Calculated properties

Compound  Space group  Case  Functional  Result
PtNiGe2  Pmc21  +2.4% biaxial strain in the (001) plane  SCAN  mean density of states in a window of roughly ±0.2 eV centred on EF 0.316 states/eV per atom
CdSnO2Se  P4/mmm  -  DFT (PBE)  mean density of states in a window of roughly ±0.2 eV centred on EF 0.205 states/eV per atom
Ti2AlN3  P-3m1  under 8 GPa  DFT (PBEsol)  mean density of states in a window of roughly ±0.2 eV centred on EF 0.247 states/eV per atom
rock-salt HfN  Fm-3m  -  DFT (PBE)  mean density of states in a window of roughly ±0.2 eV centred on EF 0.314 states/eV per atom; mean Fermi velocity ⟨vF⟩ 10.59 10⁵ m/s
ZrWC2  Pmm2  -3% uniaxial strain along [001]  WC  mean density of states in a window of roughly ±0.2 eV centred on EF 0.730 states/eV per atom; mean Fermi velocity ⟨vF⟩ 3.044 10⁵ m/s
InGa3Sb3As  P3m1  -  revPBE  mean density of states in a window of roughly ±0.2 eV centred on EF 0.059 states/eV per atom
CoSnH3  Cmcm  -  DFT (PBE)  mean density of states in a window of roughly ±0.2 eV centred on EF 0.400 states/eV per atom
Mg2Al5  I4/mmm  -2.4% [110] uniaxial strain  DFT (PBEsol)  mean density of states in a window of roughly ±0.2 eV centred on EF 0.392 states/eV per atom; elastic strain energy 2.511 meV atom⁻¹; tension-positive uniaxial stress -2.361 GPa